Computed values

r2SCAN gives Ir8Pd3Hg3CdGa3Al6 in P4mm a bulk modulus of 167 GPa.